DFT results

Compound  Symmetry  Case  Functional  Remark  Electron effective mass [m_e]  experiment
Na2VNbO6  Fm-3m  -  r2SCAN meta-GGA  doubtful  0.44  -
CaPbHf₂O₆  P4mm, no. 99  -  DFT (PBE)  -  0.49  -
WMoSe₄  Pmmn, no. 59  +1% biaxial strain in the (010) plane  PBE+D3(BJ)  doubtful: the k-points may have missed a band edge, or a crossing of bands  0.81  -
Zn4InGaO7  P63/mmc  +1.2% biaxial strain in the (0001) plane  DFT (PBE)  -  0.16  -
InAlO₃  R3, no. 146  -  DFT (PBEsol)  -  0.28  -
TiWO5  Pmc21  -  DFT (PBEsol)  -  0.94  -
Ba₂ZrSnO₆  Fm-3m, no. 225  +2.4% shear strain between [001] and [110]  r2SCAN meta-GGA  doubtful  0.46  -
Mg₃Cd₂O₅  Immm, no. 71  -  DFT-LDA  -  0.25  -
cadmium(II) telluride  -  -  DFT (PBE)  -  0.06  electron mass = 0.11 m_e (298 K)
Y₂TaNbO₈  C2, no. 5  +0.75% uniaxial strain along [001]  r2SCAN meta-GGA  -  3.41  -
GeSi₇C₈  R3m, no. 160  -  DFT (PBE)  -  0.47  -
LaYTaNbO₈  P2, no. 3  -  DFT (PBE)  -  2.25  -
Sn₂Si₃Ge₅  Imm2, no. 44  -  DFT-LDA  doubtful: the gap is so narrow that the bands may be inverted  0.25  -
Cd₅Zn₃Te₈  Cm, no. 8  -  DFT (PBE)  -  0.06  -
Ge3Si3N8  R3  -  DFT-LDA  -  0.49  -
Pb₃HfTi₂O₉  Cmmm, no. 65  -  LAK  doubtful  0.82  -
Sn₂SSe  Pmn2₁, no. 31  +1% uniaxial strain along [001]  r2SCAN meta-GGA  -  0.21  -
In₃AlN₄  Pm, no. 6  +3% biaxial strain in the (001) plane  PBEsol+D3(BJ)  doubtful: the gap is so narrow that the bands may be inverted  0.05  -
InScB₂S₆  R-3, no. 148  -  revTPSS  -  0.78  -
Pb2ZrTiO6  R3m  +1% biaxial strain in the (0001) plane, other dimensions held  mBJ  -  1.79  -
HfZr₂TiO₈  P2, no. 3  -  PBEsol+U  -  0.80  -
CdZnSn₂O₆  R3, no. 146  -2.25% biaxial strain in the (10-10) plane, other dimensions held  DFT (PBE)  -  0.19  -
KBaI2Br  P4/mmm  -  AM05  -  0.44  -
Ca2BiTaO6  I4/m  at 4 GPa  optB88-vdW  -  0.62  -